- SiI3OH(ads) → SiI2OH(ads) + I(ads) on Si-terminated tetragonal WSi2(112): RPBE//rev-vdW-DF2 (remark: the reactant is unbound in this method, so this means little) ETS − EIS, with the adsorbed reactant as initial state 0.17 eV
- dissociation of adsorbed CH2N into adsorbed HCN and H on the Al/Rh-terminated RhAl(110) surface: optB88-vdW//rev-vdW-DF2 (remark: the same calculation in rev-vdW-DF2 missed its lab check) ETS − EIS, with the adsorbed reactant as initial state 1.16 eV
- the reaction Mo((CH3)3CN)(NH)* → Mo((CH3)3CNH)N* on Mo/N-terminated β-Mo2N(001): rev-vdW-DF2 (remark: this method missed its lab check; the program warned about an electronic state) ETS − EIS, with the adsorbed reactant as initial state 2.73 eV
- splitting of adsorbed Ta(NH3)Br3 into adsorbed Ta(NH3)Br2 and one bromine adatom on the nitrogen-terminated (10-11) plane of epsilon-phase TaN: optB88-vdW//rev-vdW-DF2 (remark: the same calculation in rev-vdW-DF2 missed its lab check) ETS − EIS, with the adsorbed reactant as initial state 0.16 eV
- reaction Ti(CH3CH(CH3)O)4(NH)* → Ti(CH3CH(CH3)O)3(NH)* + CH3CH(CH3)O* on N/Ti-terminated TiN(100): rev-vdW-DF2 (remark: this method missed its lab check) ETS − EIS, with the adsorbed reactant as initial state 0.99 eV
- H-transfer step from adsorbed CH3OH to the Ir(111) surface, CH3OH* → CH2OH* + H*: r2SCAN+rVV10//rev-vdW-DF2 (remark: the same calculation in rev-vdW-DF2 missed its lab check) ETS − EIS, with the adsorbed reactant as initial state 0.75 eV, ETS − E(gas-phase reactant) -0.15 eV
- the reaction cyclo[CH(SiH3)CHCHCHCH]* → (Cp)* + SiH3* on Si-terminated tetragonal MoSi2(112): rev-vdW-DF2 (remark: this method missed its lab check; a much lower path may exist) ETS − EIS, with the adsorbed reactant as initial state 1.47 eV, ETS − E(gas-phase reactant) -0.23 eV
- SiH* dissociation to H* + Si* over Si-terminated Mo5Si3(110): r2SCAN+rVV10//rev-vdW-DF2 (remark: the same calculation in rev-vdW-DF2 missed its lab check) ETS − EIS, with the adsorbed reactant as initial state 0.40 eV
- the reaction HCHO* → HCO* + H* on Rh(211): rev-vdW-DF2 (remark: this method missed its lab check) ETS − EIS, with the adsorbed reactant as initial state 0.19 eV, ETS − E(gas-phase reactant) -1.25 eV
- reaction Co(iPr-amd)* → Co* + iPr-amd* on Si-terminated CoSi2(111), iPr-amd: N,N'-diisopropylacetamidinate: RPBE//rev-vdW-DF2 (remark: the saddle has no imaginary mode on a rigid slab) ETS − EIS, with the adsorbed reactant as initial state 1.44 eV
- surface-mediated loss of the CH3N(CH2)CH2CH2N(CH3)CH3 ligand, Ni(CH3N(CH2)CH2CH2N(CH3)CH3)* → Ni* + CH3N(CH2)CH2CH2N(CH3)CH3*, on Al/Ni-terminated NiAl(110): RPBE//rev-vdW-DF2 (remark: the saddle has no imaginary mode on a rigid slab; DFT didn't follow the whole path) ETS − EIS, with the adsorbed reactant as initial state 1.12 eV
- dissociation of adsorbed CHC into adsorbed C2 and H on the Ni/Si-terminated NiSi(111) surface: r2SCAN+rVV10//rev-vdW-DF2 (remark: the same calculation in rev-vdW-DF2 missed its lab check; the surface itself rearranges) ETS − EIS, with the adsorbed reactant as initial state 0.91 eV
- the reaction Co(CO)2(NO)* → Co(CO)(NO)* + CO* on Co/Si-terminated CoSi(100): rev-vdW-DF2 (remark: this method missed its lab check) ETS − EIS, with the adsorbed reactant as initial state 0.10 eV
- surface reaction Al(N(CH3)2)Cl(ads) → AlCl(ads) + N(CH3)2(ads) on aluminum-terminated Al3Ta(110): RPBE//rev-vdW-DF2 ETS − EIS, with the adsorbed reactant as initial state 1.07 eV
- Si2H6 dissociation (Si2H6* → 2 SiH3*) on the Si termination of IrSi(011) (b < a < c setting): r2SCAN+rVV10//rev-vdW-DF2 (remark: the same calculation in rev-vdW-DF2 missed its lab check; it probably has a faster way to split; only an estimate, as no saddle converged; further bonds break past the saddle) ETS − EIS, with the adsorbed reactant as initial state 0.51 eV, ETS − E(gas-phase reactant) -0.02 eV
- dissociation of adsorbed Al(CH2CHCH2)Cl into adsorbed Al(CH2CHCH2) and Cl on the Al/Co-terminated CoAl(110) surface: rev-vdW-DF2 (remark: this method missed its lab check) ETS − EIS, with the adsorbed reactant as initial state 0.36 eV
- H-transfer step from adsorbed CH3NCH2O to the Cu(111) surface, CH3NCH2O* → CH3NCHO* + H*: optB88-vdW//rev-vdW-DF2 (remark: the same calculation in rev-vdW-DF2 missed its lab check) ETS − EIS, with the adsorbed reactant as initial state 0.76 eV
- CH2C* dissociation into CH2* and C* on the Hf/N-terminated HfN(100) surface: rev-vdW-DF2 (remark: this method missed its lab check; the program warned about an electronic state; the barrier may be too low, as DFT didn't follow the whole path) ETS − EIS, with the adsorbed reactant as initial state 1.57 eV
- surface reaction Al(N(CH3)2)Cl(ads) → AlCl(ads) + N(CH3)2(ads) on aluminum-terminated RuAl(100): r2SCAN+rVV10//rev-vdW-DF2 (remark: the same calculation in rev-vdW-DF2 missed its lab check) ETS − EIS, with the adsorbed reactant as initial state 1.39 eV
- the reaction Ru(C6H6)(chd)* → Ru(chd)* + C6H6* on Ru(0001) precovered with 1.3 chd per nm², 1.59 nm² cell, chd: 1,3-cyclohexadiene: rev-vdW-DF2 (remark: this method missed its lab check on clean surfaces' barriers; the search may have missed a lower arrangement of the layer; the path may rise further; only an estimate, as no saddle converged) ETS − EIS, with the adsorbed reactant as initial state 0.94 eV
- H-transfer step from adsorbed MoO(C2H5)Cl2 to the Mo(110) surface, MoO(C2H5)Cl2* → MoO(C2H4)Cl2* + H*: rev-vdW-DF2 (remark: this method missed its lab check) ETS − EIS, with the adsorbed reactant as initial state 0.51 eV
- TaBr4(a) → TaBr3(a) + Br(a) on the Si-terminated (10-12) face of TaSi2: r2SCAN+rVV10//rev-vdW-DF2 (remark: the same calculation in rev-vdW-DF2 missed its lab check) ETS − EIS, with the adsorbed reactant as initial state 0.03 eV
- CCHCCHCO(ads) → CHCCHC(ads) + CO(ads) on Ni(111): rev-vdW-DF2 (remark: this method missed its lab check) ETS − EIS, with the adsorbed reactant as initial state 0.69 eV
- reaction Ti(N(CH3)2)3(Cp)* → Ti(CH3NCH2)(N(CH3)2)2(Cp)* + H* on Al-terminated Al3Ti(110): RPBE//rev-vdW-DF2 (remark: the reactant is unbound in this method, so this means little) ETS − EIS, with the adsorbed reactant as initial state 1.65 eV